First-principles data

1. Cu$_2$SbBr$_6$ (C2/m, No. 12): r2SCAN+U+rVV10 band centre from the Fermi level (filled shells, Br 4p) -2.51 eV